First-principles data

When rhombohedral TmHI₂ in #160 is calculated with r²SCAN+rVV10, the nearest neighbours (Tm–H) is 2.26 Å and the nearest neighbours (Tm–I) is 3.08 Å. When cubic Nb₆MnSn in #200 is calculated with r2SCAN, the nearest neighbours (Nb–Nb) is 2.53 Å, the nearest neighbours (Nb–Mn) is 2.91 Å and the nearest neighbours (Nb–Sn) is 2.95 Å. When rhombohedral TaSb₃S₈ in #166 is calculated with r²SCAN+rVV10, the nearest neighbours (Ta–S) is 2.46 Å and the nearest neighbours (Sb–S) is 2.63 Å. We ran r2SCAN on Ti2TaRh5 in Pbam and found that its nearest neighbours (Ta–Rh) is 2.56 Å and its nearest neighbours (Ti–Rh) is 2.58 Å. When orthorhombic Ca₂Ag₅Al₄ in #69 is calculated with r2SCAN, the nearest neighbours (Ag–Al) is 2.59 Å and the nearest neighbours (Ca–Al) is 3.25 Å. When triclinic Ag₂AuNpCl₈ in #2 is calculated with r²SCAN+rVV10, the nearest neighbours (Au–Cl) is 2.37 Å, the nearest neighbours (Ag–Cl) is 2.54 Å and the nearest neighbours (Np–Cl) is 2.58 Å. When trigonal LaSiBr in #164 is calculated with r²SCAN+rVV10, the nearest neighbours (Si–Si) is 2.40 Å and the nearest neighbours (La–Br) is 3.08 Å. When Sc2Zn2Ga in C2/m is calculated with r2SCAN, the nearest neighbours (Zn–Ga) is 2.46 Å and the nearest neighbours (Sc–Zn) is 2.84 Å.